DFT results

r2SCAN gives In2LuSn (P4/mmm) a CIELAB lightness of 87, a colour parameter a* of -1, a CIE b* of 0.00 and a chroma (C*ab) of 1.
r2SCAN shifted to the HSE06 gap gives Nb2Ru3Si2 (R3m) a n∞ of 4.75, an ε_inf of 22.6, a RI at 589 nm of 6.46, a birefringence in the long-wavelength limit of 0.092, a 589 nm birefringence of 0.435 and a direct absorption edge (α = 1 μm⁻¹) of 1.24 eV.
r2SCAN predicts that Ba2CdO7Si2 (P-421m) has a formation energy relative to the convex hull of 0.0 meV per atom, a cohesive energy (E_coh) of 5.79 eV per atom and a density of 4.74 g/cc.
r2SCAN predicts that RuTaTi4 (C2/m) has a C46 of -5.5 GPa.
r2SCAN+rVV10 gives CsO11UV3 (P21/c) a n(V 3d) per atom summed over filled states of 2.9, a band center ε_3d − E_VBM of occupied V states of -3.34 eV, a n(O 2p) per atom summed over filled states of 4.7 and a band center ε_2p − E_VBM of occupied O states of -2.27 eV.
r2SCAN+U predicts that B2Li3NiO6 (P-1) has a V/N of 10 Å³/atom.
r2SCAN + spin-orbit coupling predicts that SrTeO3 (P21/c) has an Eg (r2SCAN+SOC) of 4.11 eV.
r2SCAN shifted to the HSE06 gap gives AlHfIrZn (F-43m) a n∞ of 4.80, an ε_inf of 23.1, a RI at 589 nm of 4.60, a direct absorption edge (α = 1 μm⁻¹) of 1.22 eV, a calculated absorption onset relative to the band gap of 0.84 eV and a direct absorption edge (α = 10 μm⁻¹) of 1.47 eV.